With transition-state theory on HSE06-D3(BJ)//r²SCAN+rVV10, we obtain for the reaction O-H* + HfCp2Cl2 → O-Hf(C5H5)Cl2* + CpH (HfCp2Cl2 = dichlorobis(cyclopentadienyl)hafnium) on beta-Si$_{3}$N$_{4}$ (0001) with 6.0 OH and 6.0 NH groups per nm² (1.50 nm² cell, gas at 10 Pa) (remark: r2SCAN+rVV10 missed its lab check on sticking probabilities; the slab has a lower form; with estimated vibrations) a log10 of the rate constant of the reaction from the adsorbed state in s⁻¹ (250 °C) of -3.0.
Calculations on the splitting of an adsorbed H$_{2}$ molecule into 2 H adatoms on Br-precovered Mo(110), Br coverage 3.6 nm⁻² (1.12 nm² cell) with harmonic transition-state theory on r²SCAN+rVV10//rev-vdW-DF2 (remark: the same calculation in rev-vdW-DF2 missed its lab check on clean surfaces' barriers) yield a log10 of the forward rate constant in s⁻¹ (200 °C) of 13.0, a log10 of the forward rate constant in s⁻¹ (300 °C) of 13.1, a log10 of the forward rate constant in s⁻¹ (400 °C) of 13.1, a log10 of the backward rate constant in s⁻¹ (300 °C, per site at unit coverages) of 3.5 and a log10 of the reaction probability per collision from the gas (300 °C, if the layer doesn't block it) of 0.0.
Calculations on a surface Ru atom (bonded to 6 Al and 4 Ru, and to C and S of the adsorbate; 0.2 Å above the adsorbate-free surface's top heavy atom) beside reacted thiophene (rearranged) on bare RuAl(110) surface (coverage 1.00 per nm²) with r²SCAN ΔSCF on r²SCAN+rVV10 geometries (remark: its lab check passed, but had no case like this; its calibration, in a metal, may not carry over; other products may be lower) yield a core-level Ru 3d5/2 binding energy (from the Fermi level, calibrated to one measured line) of 279.32 eV.
With rev-vdW-DF2//r²SCAN+rVV10, we obtain for the etch step *TiCl2 + *Cl → TiCl3(g) (the Ti is an adatom, and takes Cl from the terrace) on Ti(0001) with 0.8 Cl per nm² on its terrace (1.19 nm² cell) (remark: not checked against measurements; its electronic state is in doubt; other bonds change too; r2SCAN+rVV10's magnetism here may be an artefact) an activation barrier of 0.36 eV and a reverse barrier (from the adsorbed products) of 0.15 eV.
With transition-state theory on ωB97M-V//PBE0-D3(BJ), we obtain for the gas-phase reaction BCl2(NHEt) → BCl2(NH2) + C2H4 (remark: not checked against measurements) a log10 of the high-pressure rate constant in s⁻¹ (200 °C) of -24.7, a log10 of the high-pressure rate constant in s⁻¹ (300 °C) of -18.0 and a log10 of the high-pressure rate constant in s⁻¹ (400 °C) of -13.2.
Calculations on an O atom (bonded to 1 In and 2 Zn; 2.43 Å from the defect) at interstitial H (charge -1; as a hydroxyl; nearest metals Zn at 2.5 Å, Zn at 2.5 Å, Zn at 2.7 Å, Zn at 3.2 Å and Zn at 3.6 Å) in amorphous InGaZnO4 of low density (5.53 g/cm³) with DFT (r2SCAN) (remark: such values missed their lab check; a learned potential made the glass; it may ionize in a larger cell; metals trap two of the electrons, and in HSE06 such forms are almost never as stable as charge +1; includes a lasting rearrangement of the glass) yield a quadrupole coupling C_Q of ¹⁷O of 5.00 MHz and a field-gradient asymmetry η of 0.76.
Calculations on bond scission in C$_{2}$H$_{5}$* yielding CH$_{3}$CH* + H* on hexagonal MoSi$_{2}$(10-11) terminated by Si atoms with optB88-vdW//rev-vdW-DF2 (remark: the same calculation in rev-vdW-DF2 missed its lab check) yield an activation barrier from the adsorbed reactant of 0.84 eV.
Calculations on Al$_{Pb}$ in orthorhombic PbZrO$_{3}$ (on the 4h site with 8 O neighbours at a mean 2.73 Å) with hybrid DFT (HSE06) (remark: a lower state may be missing; a charge may not be stable; a further charge may be stable; not checked against measurements) yield a lowest stable charge of -1 e.
With ωB97M-V/SMD//B3LYP-D4, we obtain for the third intermediate in the aqueous cleavage of the Si-O bond of Si(OH)F2-OH by acid hydrolysis with H3O⁺ (3 further explicit waters, etchant at 1 mol/L, associative path; at this point: adduct) a Si-O Wiberg bond order (bond to the leaving group) of 0.39, an intrinsic atomic orbital charge on the central Si of 2.00 e and an intrinsic atomic orbital charge on the leaving O of -0.69 e.
With one-shot HSE06 on r²SCAN+rVV10 orbitals and geometries, we obtain for an isolated slab with 6 metal-atom layers built from bulk ferroelectric Pca21 HfO$_{2}$ in the (100) orientation (polar axis c, with 2 HF taken up on each face per 25 Å² cell) (remark: not checked against measurements; sensitive to the arrangement of H) a change in ionisation energy from the bare film (from the bulk band edge, mean of both faces) of -0.46 eV.
Calculations on Ni$_{i}$ in 4H-SiC in P6$_{3}$mc (in the growth that favours it most, with chemical potentials relative to the elements of -0.49 eV for Ni) with r²SCAN with HSE06 band edges (remark: a lower state may be missing; not checked against measurements) yield a formation energy with Fermi level at valence band top (charge +2) of 3.32 eV, a formation energy with Fermi level at valence band top (charge +1) of 3.61 eV, a formation energy with Fermi level at valence band top (charge 0) of 4.30 eV and a formation energy with Fermi level in mid gap of 4.30 eV.
Calculations on the reaction [C4H11O3Si]* + Mo(CO)6 → [C4H11O3Si]Mo(CO)5* + CO at a full inhibitor layer of butyltrihydroxysilane (bound by Si(nBu)(OH)3 + OH* → SiC4H11O3* + H2O; 3.6 per nm²), less one molecule per cell, on amorphous Al$_{2}$O$_{3}$ surface with an OH density of 7.2 nm⁻² (1.11 nm² cell, gas at 10 Pa) with transition-state theory on r²SCAN+rVV10 (remark: not checked against measurements; one patch of a glass that a learned potential made; the reference layer relaxed to a lower form; the slab has a lower form; with estimated vibrations) yield a log10 of the net rate per site in s⁻¹, ignoring competing reactions (150 °C) of -8.9, a log10 of the net rate per site in s⁻¹, ignoring competing reactions (250 °C) of -7.2 and a log10 of the net rate per site in s⁻¹, ignoring competing reactions (350 °C) of -6.0.
With hybrid DFT (HSE06), we obtain for monoclinic (P21/c) Hf0.5Zr0.5O2 with La on 6.25% of the cation sites, compensating vacancies on 1.56% of the O sites and uncompensated vacancies on 1.56% of the O sites (stress-free, one quasi-random Hf15Zr15La2O62 cell) (remark: not checked against measurements) a shortest edge of the pseudocubic cell of 5.152 Å, a middle edge of the pseudocubic cell of 5.221 Å and a longest edge of the pseudocubic cell of 5.325 Å.
With r²SCAN molecular dynamics, we obtain for the recoil ejection of NH2 from the surface of Si(100)-(2×1), with one NH2 and one H on each dimer, and every NH2 on the same side of the row (kick along the outward normal to the group NH2 as a whole, which has 1 N-Si bond to the surface and whose N lies 0.61 Å below the highest atom, 1.18 nm² cell at 0 K, one trajectory after a recoil of 4.814 eV) a greatest force pulling the NH2 back of 3.51 eV/Å, a rise of the NH2 at the greatest force of 0.530 Å, an angle of its flight from the normal (as the NH2 comes clear) of 22 degrees, a kinetic energy of its lateral motion (as the NH2 comes clear) of 0.07 eV, a kinetic energy of its rotation and vibration (as the NH2 comes clear) of 0.06 eV and a kinetic energy of the slab (as the NH2 comes clear) of 0.25 eV.
Calculations on v$_{Si}$ in α-quartz SiO$_{2}$ in P3$_{2}$21 (net spin 0 μB at charge -2 and 1 μB at charge -3) with hybrid DFT (HSE06) (remark: an unsure charge correction) yield a transition level above valence band (-2/-3) of 5.38 eV and a transition level below conduction band (-2/-3) of 2.44 eV.
Calculations on the gas-phase reaction Si(NMe2)3(hfac) → Si(NMe2)3 + hfac (hfac: hexafluoroacetylacetonato) with ωB97M(2)//PBE0-D3(BJ) (remark: not checked against measurements) yield a bond dissociation enthalpy at 298 K of 472.3 kJ/mol.
With PBE0-D3(BJ)//ωB97X-D3(BJ), we obtain for the gas-phase dissociative ionization e⁻ + InMe2(NMe2) → InMe(NMe2) + CH3⁺ + 2 e⁻ (remark: not checked against measurements) a thermochemical threshold energy at 0 K of 12.62 eV.
With ωB97X-D3(BJ), we obtain for the reactant complex of the gas-phase abstraction WH2Cp2 + OH → WHCp2 + H2O (doublet) an entropy at 298 K and 1 bar relative to the separated reactants of -120.3 J/(mol K), a W-O distance (additional bond between the two reactants) of 1.95 Å, a W-O Mayer bond order (additional bond between the two reactants) of 1.11, a total Hirshfeld charge on the first reactant's atoms of 0.23 e and a net spin population on the first reactant's atoms of 0.91.
With DFT (r2SCAN), we obtain for an In atom (bonded to 6 O at 2.02 to 2.47 Å) in amorphous In-Ga-Zn oxide (In:Ga:Zn = 3:1:1) (defect-free, quenched sample 1) (remark: such values missed their lab check, which had only other elements; a learned potential made the glass) a quadrupole coupling C_Q of ¹¹⁵In of -409 MHz and a field-gradient asymmetry η of 0.37.
Calculations on the reaction Si2H6(g) + H* → SiH3* + SiH4(g) (exchange with a surface group; the molecule's Si atom gives one of its own H atoms to the leaving group, and takes the surface's) at a surface Si atom on H-terminated Si(001)-(2×1) with a subsurface Ge neighbour (one atom, just below the reaction site) (2.36 nm² cell) with HSE06-D3(BJ)//r²SCAN+rVV10 (remark: not checked against measurements) yield an adsorption energy before reaction (negative if bound) of -0.53 eV, a reaction energy (from the separated reactants to the separated products) of -0.39 eV, a reaction energy (from the separated reactants to the adsorbed products, before desorption) of -0.59 eV and a desorption energy of the gaseous product of 0.20 eV.
With HSE06 on r²SCAN geometries, we obtain for an O atom (bonded to 1 In and 3 Ga; 1.80 Å from the defect) at an O vacancy holding two H (charge +2; as one H on metal and a hydroxyl; the missing O was bonded to 1 In and 2 Ga; nearest metals Ga at 1.6 Å, In at 2.1 Å, Ga at 2.7 Å, Ga at 3.0 Å and In at 3.2 Å) in amorphous In-Ga oxide (In:Ga = 1:1) (remark: such values missed their lab check; a learned potential made the glass) a quadrupole coupling C_Q of ¹⁷O of -3.94 MHz.
Calculations on CH$_{3}$CH$_{2}$CH$_{2}$CH$_{3}$ on Al-terminated θ-CuAl$_{2}$(001) with detailed balance with unit sticking on optB88-vdW//rev-vdW-DF2 (remark: the same calculation in rev-vdW-DF2 missed its lab check on binding energies) yield a log10 of the desorption rate constant in s⁻¹ (200 °C) of 11.1, a log10 of the desorption rate constant in s⁻¹ (300 °C) of 11.8 and a log10 of the desorption rate constant in s⁻¹ (400 °C) of 12.2.
With optB88-vdW//rev-vdW-DF2, we obtain for adsorbed CH$_{3}$C(CH$_{2}$)CH$_{3}$ on Al/Co-terminated CoAl(110) (remark: the same calculation in rev-vdW-DF2 missed its lab check) an adsorption energy (negative if bound) of -1.10 eV and a formation energy (against CH4(g) and H2(g)) of 2.17 eV.
Calculations on the isolated neutral As–Zr diatomic system (lowest electronic state found, classical scattering by the repulsive part of the potential, by centre-of-mass energy) with scalar-relativistic r²SCAN (remark: not checked against measurements) yield a momentum-transfer cross section (at 100 eV) of 4.52 Å², a momentum-transfer cross section (at 300 eV) of 2.78 Å², a momentum-transfer cross section (at 1000 eV) of 1.48 Å² and a momentum-transfer cross section (at 3000 eV) of 0.789 Å².
Calculations on the gas-phase reaction ZnCl(Me-amd) → Zn(Me-amd) + Cl (Me-amd: N,N'-dimethylacetamidinato) with r²SCAN-D4//PBE0-D3(BJ) yield a bond dissociation enthalpy at 298 K of 450.4 kJ/mol.
Calculations on calcium-doped Hf$_{0.5}$Zr$_{0.5}$O$_{2}$ in the polar Pca2_1 phase, Ca on 3.12% of cation sites with compensating V_O on 1.56% of O sites ((111) film at -3% biaxial strain, one quasi-random Zr16Hf15CaO63 cell, single domain, axis 1 the long one and 3 along the polarization as counted from fluorite) with DFT (LDA) (remark: not checked against measurements) yield a piezoelectric constant e33 of -2.83 C/m², a piezoelectric constant e31 of -0.34 C/m², a piezoelectric constant e32 of -2.11 C/m², a piezoelectric constant e15 of 0.04 C/m² and a piezoelectric constant e24 of 0.85 C/m².
With DFT (r2SCAN), we obtain for an ordered alloy formed by replacing 1 out of every 4 Ga atoms with In in GaN in P6$_{3}$mc (wurtzite structure, neutral Ga3InN4 cell of symmetry P3m1, In fills whole (0001) planes, in tension along [0001], other stresses relaxed) a volume change (at 14% tensile strain) of 10.4 %, a volume change (at 14.6% tensile strain) of 11.0 %, a volume change (at 15% tensile strain) of 11.5 %, a volume change (at 15.6% tensile strain) of 12.1 %, a volume change (at 16.2% tensile strain) of 12.9 % and a volume change (at 17.5% tensile strain) of 14.6 %.
Calculations on Ga_Al at the inversion domain boundary with the IDB* structure on the (10-10) plane in AlN in P6$_{3}$mc (charge 0) with HSE06 on r²SCAN geometries (remark: not checked against measurements) yield a segregation energy (on the site nearest the fault plane, negative if bound) of 0.046 eV and a segregation energy (on the lowest site near the fault, negative if bound) of -0.001 eV.
With DFT (r2SCAN), we obtain for an In atom (bonded to 6 O; 3.95 Å from the defect) at interstitial H (charge -1; as H on metal; nearest metals In at 1.9 Å, In at 1.9 Å, In at 2.8 Å, In at 3.0 Å and In at 3.3 Å) in non-crystalline In-Ga oxide of metal composition In:Ga = 2:1 (remark: such values missed their lab check, which had only other elements; a learned potential made the glass; usually not the lowest form at this charge; includes a lasting rearrangement of the glass) a quadrupole coupling C_Q of ¹¹⁵In of 206 MHz and a field-gradient asymmetry η of 0.58.
With DFT (r2SCAN), we obtain for Pca2₁ ZrO$_{2}$ with 12.5% Ce on the cation sites (stress-free, one quasi-random Zr28Ce4O64 cell, uniform polarization reversal with oxygen crossing the cation planes, through Pbcm) (remark: the same calculation in r2SCAN+rVV10 missed its lab check; real films switch at far lower fields) an intrinsic coercive field from the path's steepest slope (forward) of 13.5 MV/cm and an intrinsic coercive field from the path's steepest slope (backward) of 13.4 MV/cm.
With r²SCAN+rVV10, we obtain for an isolated slab with 5 metal-atom layers built from bulk ferroelectric Pca21 ZrO$_{2}$ in the (111) orientation (polar axis c, with 1 HCl taken up on each face per 46 Å² cell) (remark: not checked against measurements; it may have no barrier to the lower form; only metastable) a polar displacement in the film's middle as a share of the bulk's (along the bulk's direction) of 70 %, a polar displacement of the cations relative to the anions in the film's middle (in-plane magnitude) of 0.203 Å and a polar displacement of the cations relative to the anions in the film's middle (toward the positive face) of 0.064 Å.
Calculations on an O atom (bonded to 2 In and 1 Zn; to 3 In and 1 Zn without the defect; 2.92 Å from the defect) at an O vacancy holding one H (charge -1; as H on metal; the missing O was bonded to 2 In and 2 Zn; nearest metals Zn at 1.9 Å, In at 1.9 Å, Zn at 2.3 Å, In at 2.6 Å and Zn at 3.7 Å) in amorphous oxide with a metal composition of In:Ga:Zn = 2:1:3 with LAK on r²SCAN geometries (remark: such values missed their lab check; a learned potential made the glass; it may ionize in a larger cell; metals trap two of the electrons, and in HSE06 such forms are almost never as stable as charge +1) yield a quadrupole coupling C_Q of ¹⁷O of -3.97 MHz.